First-principles data

We ran HSE06+SOC on electrons in Sr2AlO3F (space group P4/nmm) and found that its Seebeck coefficient S at T = 900 K and doping concentration 1e+18 cm⁻³ is -561 μV/K, its Seebeck coefficient S at T = 900 K and doping concentration 1e+19 cm⁻³ is -364 μV/K, its Seebeck coefficient S at T = 900 K and doping concentration 1e+20 cm⁻³ is -182 μV/K and its Seebeck coefficient S at T = 900 K and doping concentration 1e+21 cm⁻³ is -67 μV/K.
We ran r²SCAN+U on tavorite-type LiNi(SO4)F and found that its ΔE_hull is 1 meV atom⁻¹ and its density is 3.47 g/cc.